Calculated properties

r2SCAN gives Co on In's site in bixbyite In2O3 (space group Ia-3) (S6-symmetric In site, neutral) a distance between Co and its 6 nearest O neighbours of 1.99 Å and a radial force constant k_r between Co and each of its 6 nearest O neighbours of 2.8 eV/Å².